Simulation summary

When NbNi2Fe (space group P4/mmm) is calculated with PBEsol, the orbital moment of the most magnetic element is 0.045 μB. When Ti4AsSb2Bi (space group P2/m) (in the Sc4AsSb2Bi lattice) is calculated with r2SCAN, the density of states within about 0.2 eV of the Fermi level is 0.820 states/eV per atom. When CuMoF6 (space group P-3) is calculated with WC, the net magnetic moment is 0.29 μB/atom. When Ca4Bi4O8IBr3 (space group Cm) is calculated with PBEsol, the hole mass (harmonic mean over directions) is 1.786 m_e. When Cs2HfClBr5 (space group I4mm) is calculated with LAK (remark: doubtful), the hole mass (harmonic mean over directions) is 1.374 m_e. We ran PBEsol on Ti5WCu4 (space group P4/mmm) (in the Ti5WRu4 lattice) and found that its mean distance to the nearest neighbour is 2.652 Å and its mean distance from the Cu site to its 8 nearest neighbours is 2.654 Å. We ran PBEsol on Pb2SiGe2 (space group Cm) (+2% uniaxial strain parallel to [100]) and found that its volume is 28.7 Å³/atom. When Y4PdAu2Zn (space group R-3m) is calculated with r2SCAN, the volume is 22.5 Å³/atom. When Hf2Co3Ni4 (space group C2/m) (-1.6% biaxial strain in the (010) plane) is calculated with r2SCAN, the volume is 12.3 Å³/atom. When ZnGa2SnN4 (space group Pm) is calculated with r2SCAN, the hole mass (harmonic mean over directions) is 0.342 m_e, the shear modulus (Hill average) is 87.25 GPa, the Young's modulus (Hill average) is 223.5 GPa, the Poisson's ratio (Hill average) is 0.281 and the longitudinal speed of sound in a polycrystal is 6.720 km/s. We ran revTPSS on Ba2TlNbO6 (space group I4/m) (remark: doubtful: it includes the strain energy of another functional's geometry) and found that its formation energy is -2.40 eV/atom. When CaScMn2Ge2 (space group P-3m1) (spins up-up-down) is calculated with r2SCAN, the density of states within about 0.4 eV of the Fermi level is 0.531 states/eV per atom, the spin polarisation near the Fermi level is -18.06 %, the largest spin moment on one atom is 3.779 μB and the energy relative to the parallel start is -24.18 meV per Mn atom. We ran MACE-MPA-0 (machine-learned potential) on ScMn2Zn4 (space group I4/mmm) (remark: not the ground state; without LO-TO splitting) and found that its highest zone-center phonon frequency is 206 cm-1. When Ti2VSn (space group P4_2/mmc) is calculated with HSE06, the density of states within about 0.4 eV of the Fermi level is 0.549 states/eV per atom and the largest spin moment on one atom is 2.320 μB. When Cs2InF5 (space group P4/mmm) is calculated with HSE06, the lattice constant a is 6.760 Å, the lattice constant c is 4.263 Å, the density is 4.055 g/cm³, the mean distance to the nearest neighbour is 2.358 Å, the shortest distance from Cs to its first shell of neighbours is 3.219 Å and the longest distance from Cs to its first shell of neighbours is 3.380 Å. When NdAlSi2 (space group P-3m1) is calculated with LDA, the net magnetic moment is 0.86 μB/atom. When MnFe2Pt (space group I-4m2) (in the MoFe2Pt lattice) is calculated with PBEsol, the density of states within about 0.2 eV of the Fermi level is 1.814 states/eV per atom, the mean Fermi velocity is 1.904 10⁵ m/s, the spin polarisation near the Fermi level is 13.76 %, the largest spin moment on one atom is 2.414 μB and the orbital moment of the most magnetic element is 0.091 μB. When Rh4NiAg5 (space group P3m1) is calculated with HSE06, the calculated band gap is 0.00 eV. When Fe6CoNi (space group P-6m2) is calculated with r2SCAN, the volume is 11.7 Å³/atom. When PbAg2C2O6 (space group P-3) is calculated with DSH, the calculated smallest direct gap is 5.719 eV. We ran PBEsol on Na2CdMnCl6 (space group R3) and found that its lattice constant a is 6.746 Å, its lattice constant c is 17.60 Å, its density is 3.060 g/cm³ and its mean distance to the nearest neighbour is 2.559 Å. When Sn3S4Te2 (space group P-3m1) is calculated with mBEEF, the density of states within about 0.2 eV of the Fermi level is 0.260 states/eV per atom. When Ru3CuCo3 (space group R3m) is calculated with r2SCAN, the net magnetic moment is 1.09 μB/atom. We ran r2SCAN on Sc2Cr2CSi2 (space group C2/m) (at 12 GPa) and found that its longest distance from Cr to its first shell of neighbours is 1.849 Å and its change in volume is -6.513 %.